First-principles data

With transition-state theory on HSE06-D3(BJ)//r²SCAN+rVV10 (no better than guessing on published processes), we obtain for the initial uptake of Si2H6 with no inhibitor on Ge(100)-(2×1), with one H on each dimer atom versus amorphous SiO2 with 4.1 OH per nm² (precursor at 10 Pa) (remark: r2SCAN+rVV10 missed its lab check on sticking probabilities; first steps on ideal surfaces, not a film's selectivity; one patch of a glass that a learned potential made; the slab has a lower form; this approach missed its lab check on selectivity) a log10 of the ratio of the uptake rate on H-terminated Ge to that on SiO2 at 400 °C of -1.1, a log10 of the ratio of the uptake rate on H-terminated Ge to that on SiO2 at 500 °C of -0.7 and a log10 of the ratio of the uptake rate on H-terminated Ge to that on SiO2 at 600 °C of -0.3.
With transition-state theory on optB88-vdW//r²SCAN+rVV10, we obtain for the reaction O-H* + WCl5 → O-WCl4* + HCl at a full inhibitor layer of acetylacetone (enol) (bound by Hacac + OH* → C5H7O2* + H2O; 3.6 per nm²), less one molecule per cell, on a-Al2O3 (7.2 OH/nm²) (1.11 nm² supercell, gas pressure 10 Pa) (remark: not checked against measurements; from a constrained structure, not a true saddle; one patch of a glass that a learned potential made; the slab has a lower form; the top may be a constrained point on the way into the layer; with estimated vibrations) a decadic logarithm of the reaction probability per incident molecule at 400 °C of -0.2.
With optB88-vdW//r²SCAN+rVV10, we obtain for the reaction O-H* + MoCl5 → O-MoCl4* + HCl at a full inhibitor layer of acetic acid (bound by AcOH + OH* → C2H3O2* + H2O; 3.4 per nm²), less one molecule per cell, on amorphous WO3 with 4.1 OH per nm² (a model of tungsten's native oxide) (1.46 nm² cell) (remark: not checked against measurements; an unconfirmed saddle; may be too low, as electrons probably enter the slab's coarsely sampled conduction band; one patch of a glass that a learned potential made) a ΔETS (vs. separated reactants) of 0.16 eV, an Ea from the adsorbed state of 1.31 eV and a change in transition-state energy due to the inhibitor (inhibited − uninhibited, most favorable site on each) of 0.54 eV.
With RPBE//r²SCAN+rVV10, we obtain for the reaction Hf(MeCp)2Me2 → Hf(MeCp)2Me* + Me* (Hf(MeCp)2Me2 = dimethylbis(methylcyclopentadienyl)hafnium) on bare Ru(0001) (1.57 nm² cell) (remark: r2SCAN+rVV10 missed its lab check on barriers; a higher saddle may lie on the way; a lower path may exist; the adsorbed molecule has a nearly broken bond) an Ea from the adsorbed state of 0.26 eV.
Calculations on Mo(CO)6 adsorbed on a full inhibitor layer of 2,2,6,6-tetramethyl-3,5-heptanedione (enol) (bound by Hthd → C11H19O2* + ½ H2; 1.7 per nm²) on pristine (100) surface of TiN (1.78 nm² supercell, gas pressure 10 Pa) with transition-state theory on optB88-vdW//r²SCAN+rVV10 (remark: not checked against measurements; its electronic state is in doubt; with estimated vibrations) yield a log10(equilibrium coverage) of the molecularly adsorbed species at 250 °C, as a fraction of sites and with reactions neglected of -7.1.
With ωB97M-V//r²SCAN+rVV10, we obtain for bis(cyclopentadienyl)ruthenium adsorbed on pristine amorphous HfO2 (surface cell area 1.19 nm²) (remark: not checked against measurements; one patch of a glass that a learned potential made) a non-dissociative adsorption energy (negative if bound) of -1.24 eV.
Calculations on the reaction N-H* + Hf(MeCp)2Me(OMe) → N-Hf(MeCp)2Me* + MeOH (Hf(MeCp)2Me(OMe) = methoxo(methyl)bis(methylcyclopentadienyl)hafnium) on α-cristobalite SiO2(101) with 4.9 NH2 per nm² (1.63 nm² cell) with rev-vdW-DF2//r²SCAN+rVV10 (remark: not checked against measurements; the gaseous product is hardly bound there; the slab has a lower form; the surface is metastable, as it has a lower form) yield a reaction energy before product desorption, relative to the separated reactants of 0.42 eV.
Calculations on MoO2Cl2 adsorbed on a full inhibitor layer of aniline (bound by aniline + OH* → C6H6N* + H2O; 3.3 per nm²) on (0001)-oriented hexagonal La2O3 with a hydroxyl-terminated surface carrying 10.0 OH sites per nm² (surface cell area 1.20 nm²) with transition-state theory on optB88-vdW//r²SCAN+rVV10 (remark: not checked against measurements; the slab has a lower form; the surface has many forms, and lower ones may exist; with estimated vibrations) yield an Arrhenius E_des for intact molecular desorption at 400 °C of 0.74 eV, a log10 of the first-order rate constant for molecular desorption in s⁻¹ at 250 °C of 9.3, a log10 of the first-order rate constant for molecular desorption in s⁻¹ at 400 °C of 10.9 and a log10 of the first-order rate constant for molecular desorption in s⁻¹ at 550 °C of 11.9.